Simulation summary

Task: estimate the PET-MAD-S 1.6 (machine-learned potential) result for the N_{P} defect in Ga₃In₃P₂As₄ in #3 (site fraction 1/4).
Answer: substitution energy 1.40 eV